DFT results

## Hf$_{2}$TaZn$_{6}$ (P6/mmm)
r²SCAN results
density of states at the Fermi level with spin-orbit coupling: 0.55 per eV per atom
cohesive energy including spin-orbit coupling: 3.33 eV per atom

## ordered IrGa$_{0.25}$Al$_{0.75}$ (P4/mmm)
r²SCAN results
density of states at the Fermi level with spin-orbit coupling: 0.20 per eV per atom

## Ba$_{2}$RhPt (R3m)
r²SCAN+rVV10 results
density of states at the Fermi level with spin-orbit coupling: 0.31 per eV per atom

## CaIrCuSi$_{2}$ (I$\bar{4}$m2)
r²SCAN results
density of states at the Fermi level with spin-orbit coupling: 0.40 per eV per atom
cohesive energy including spin-orbit coupling: 4.99 eV per atom

## LaIr (P6$_{3}$/mmc)
r²SCAN results
density of states at the Fermi level with spin-orbit coupling: 0.32 per eV per atom
cohesive energy including spin-orbit coupling: 5.88 eV per atom

## HfNiRhGa (F$\bar{4}$3m)
r²SCAN results
density of states at the Fermi level with spin-orbit coupling: 0.39 per eV per atom

## Ca4Pt (Pm-3m)
r²SCAN results
density of states at the Fermi level with spin-orbit coupling: 0.63 per eV per atom
cohesive energy including spin-orbit coupling: 3.14 eV per atom

## Mg$_{6}$IrIn$_{2}$ (Immm)
r²SCAN results
density of states at the Fermi level with spin-orbit coupling: 0.38 per eV per atom

## YWMnSi2 (I-4m2)
r²SCAN results
density of states at the Fermi level with spin-orbit coupling: 0.51 per eV per atom
cohesive energy including spin-orbit coupling: 5.34 eV per atom

## LaIr$_{4}$Si$_{2}$ (P4$_{2}$/mnm)
r²SCAN results
density of states at the Fermi level with spin-orbit coupling: 0.43 per eV per atom
cohesive energy including spin-orbit coupling: 6.32 eV per atom

## Hf$_{4}$RuCu (P4/mmm)
r²SCAN results
density of states at the Fermi level with spin-orbit coupling: 0.66 per eV per atom
cohesive energy including spin-orbit coupling: 6.00 eV per atom

## Mg4In15Sn (P4/mmm)
r²SCAN results
density of states at the Fermi level with spin-orbit coupling: 0.36 per eV per atom

## MgPt$_{3}$Ga$_{3}$ (R$\bar{3}$)
r²SCAN results
density of states at the Fermi level with spin-orbit coupling: 0.25 per eV per atom

## Co$_{6}$Sn$_{5}$B$_{2}$ (P$\bar{6}$2m)
r²SCAN results
density of states at the Fermi level with spin-orbit coupling: 0.31 per eV per atom

## TiTaGaC (P$\bar{6}$m2)
r²SCAN results
density of states at the Fermi level with spin-orbit coupling: 0.30 per eV per atom

## Ba$_{6}$RhPd$_{2}$Pt (R3)
r²SCAN results
density of states at the Fermi level with spin-orbit coupling: 0.61 per eV per atom